{"formula": "HfAl", "sg": "Cmcm", "case": "stoichiometric crystal", "xc": "PBEsol + transition-state theory with r²SCAN vibrations", "remark": "the same calculation in r2SCAN missed its lab check on diffusion in compounds; a lower path may exist", "local Arrhenius slope at 300 °C, as an activation energy, of the net-transport (not tracer) diffusivity of Hf in the a direction [eV]": 4.42, "log₁₀ of the a-axis Hf diffusivity for net mass transport (not the tracer diffusivity) in cm²/s at 100 °C": -59.7, "log₁₀ of the a-axis Hf diffusivity for net mass transport (not the tracer diffusivity) in cm²/s at 300 °C": -38.8, "log₁₀ of the a-axis Hf diffusivity for net mass transport (not the tracer diffusivity) in cm²/s at 400 °C": -33.0}